First-principles data

Within RPBE, diffusion of the substitutional Ru–V_Al complex along the [11̄0]-axis Σ3 (112) symmetric tilt grain boundary of IrAl (CsCl type) (remark: not checked against measurements; the defect's lowest form includes an antisite, and might come apart; not relaxed in its magnetic state) is found to have a segregation energy of the defect from the IrAl lattice interior (negative = trapped at the boundary) of -0.50 eV.